Computed values

## H-Si(110) surface with each top Si atom singly terminated, etch step (*Si)(*SiH)SiF2 + HF(g) + NH3(g) → (*SiH)SiF3 + *SiH + NH3(g) (HF breaking the Si-Si back bond, with NH3 as the proton's relay; once the site has reacted with 1 HF), 1.25 nm² surface cell
r2SCAN+rVV10 results
Δμ⊥ per cell (outward positive, post-step minus pre-step surface, any gas product gone): -0.17 e Å